First-principles data

[optB88-vdW//rev-vdW-DF2] reaction CH3C(CH2)C(CH3)CH3* → dmbd* + H* on Ru(10-11), dmbd: 2,3-dimethylbutadiene (remark: not checked against measurements): energy of reaction with all species adsorbed separately = -0.61 eV
[rev-vdW-DF2//r2SCAN+rVV10] bare Mo(110), reaction Hf(NMe2)4 → C8H23HfN4* + H* (by C-H scission; Hf(NMe2)4 = tetrakis(dimethylamido)hafnium) at a full inhibitor layer of bis(dimethylamino)dimethylsilane (bound by SiMe2(NMe2)2 → SiC6H17N2* + ½ H2; 2.0 per nm²), 1.54 nm² cell (remark: not checked against measurements; a product has no bond to the surface, and might desorb; the inhibitors move aside, over an unknown barrier): adsorbed-product state energy with respect to the isolated reactants = 0.43 eV
[HSE06-D3(BJ)//r2SCAN+rVV10] amorphous Al2O3 with 7.2 OH per 100 Å² of surface, reaction O-H* + MoCl5 → O-MoCl4* + HCl at a full inhibitor layer of benzotriazole (bound by benzotriazole + OH* → C6H4N3* + H2O; 3.6 per nm²), less one molecule per cell,, 1.11 nm² cell (remark: not checked against measurements; one patch of a glass that a learned potential made; the slab has a lower form): reaction energy to the fully separated products, referenced to the separated reactants = -1.31 eV
[RPBE//r2SCAN+rVV10] bare Cu(111) slab, reaction phenol → C6H5O* + H* (by C-H scission), 0.88 nm² cell (remark: not checked against measurements): adsorbed-product state energy with respect to the isolated reactants = 1.38 eV
[rev-vdW-DF2] the reaction CH3C(O)CC(CH)O* + O* → CH2C(O)CC(CH)O* + OH* on Ir(211) (remark: not checked against measurements): energy of reaction with all species adsorbed separately = -0.15 eV
[optB88-vdW//rev-vdW-DF2] surface decomposition of CH3C(O)CHC(C)O* to CH3C(O)CHCC* + O* on the Si termination of CoSi2(111) (remark: not checked against measurements; the surface itself rearranges): energy of reaction with all species adsorbed separately = 0.24 eV
[optB88-vdW//r2SCAN+rVV10] bare W(110) slab, reaction Mo(MeCp)(CO)2(NO) → O* + C8H7MoNO2* (Mo(MeCp)(CO)2(NO) = dicarbonyl(methylcyclopentadienyl)(nitrosyl)molybdenum) at a full inhibitor layer of bis(dimethylamino)dimethylsilane (bound by SiMe2(NMe2)2 → SiC4H12N* + C2H6N*; 1.3 per nm²), less one molecule per cell,, 1.48 nm² cell (remark: not checked against measurements): adsorbed-product state energy with respect to the isolated reactants = -9.77 eV
[RPBE//rev-vdW-DF2] reaction Al(iPr-amd)Cl2* → Al(iPr-amd)Cl* + Cl* on Al-terminated θ-CuAl2(001), iPr-amd: N,N'-diisopropylacetamidinate (remark: this method puts whole depositions too far uphill): energy of reaction with all species adsorbed separately = -0.55 eV